[DFT-HSE06] Ba3NiO4 (space group R-3c), (0001) in-plane biaxial strain of -0.5%: computed band gap = 3.40 eV
[DFT-HSE06] La3Au3Bi4 (space group I-43d): computed band gap = 0.74 eV
[rev-vdW-DF2] URe2 (space group Cmcm), (001) in-plane biaxial strain of +3%: computed band gap = 0.00 eV
[DFT-HSE06] RbK2P (space group Fm-3m): computed band gap = 1.67 eV
[DFT-HSE06] HfNbTaTiC4 (space group P-1): computed band gap = 0.00 eV
[DD-r2SCANH] Cs2PdCdBr6 (space group I4/mmm): computed band gap = 2.45 eV
[HISS] PtCo2Ge4 (space group R-3m): computed band gap = 0.00 eV
[HSE06+D3(BJ)] C10H10Br4N2Pt (space group C2/m): computed band gap = 1.79 eV
[DFT-HSE06] CaCu2O3 (space group Pmmn), ε = +3% along [100], all other strain components zero: computed band gap = 0.00 eV
[DFT-PBEsol] Au9InSn2 (space group P-6m2), (0001) in-plane biaxial strain of +3%: computed band gap = 0.00 eV
[DFT-HSE06] ScGa3C3 (space group P63/mmc): computed band gap = 1.09 eV
[rVV10] Ti2ZrMoSe8 (space group C2/m), (100) in-plane biaxial strain of +3%: computed band gap = 0.00 eV
[DFT-PBEsol] CsK5P2 (space group P3m1): computed band gap = 0.17 eV
[DFT-r2SCAN] MnNi2P (space group P4/mmm): computed band gap = 0.00 eV
[DFT (LDA)] CaAg2GeS4 (space group I-42m): computed band gap = 0.00 eV
[DSH] rhombohedral KNbO3 (space group R3m), +2.25% shear strain between [11-20] and [1-100]: computed band gap = 4.82 eV
[B1WC] InB2N3 (space group P63/m), pressure: 2 GPa: computed band gap = 2.83 eV
[GW (G0W0@HSE06)] GeS2 (space group P41212): computed band gap = 3.65 eV [lab value: GeS2 (phase not stated): band gap = 3.4 eV]
[DFT-r2SCAN] CsClF2 (space group R-3m): computed band gap = 4.11 eV
[HSE12s] NiPtBi3 (space group P21/m): computed band gap = 0.00 eV
[PBEsol+DMFT] LaYMn2Al6 (space group Fm-3m): computed band gap = 0.00 eV
[r2SCAN+rVV10] L1₁-ordered PtCu, uniaxial strain ε = -0.5% along [11-20]: computed band gap = 0.00 eV
[PBEsol+DMFT] FeNi5Al (space group P4/mmm) (remark: not the ground state): computed band gap = 0.00 eV
[rSCAN] Rb2O8IBr (space group I-4m2), pressure: 10 GPa: computed band gap = 3.43 eV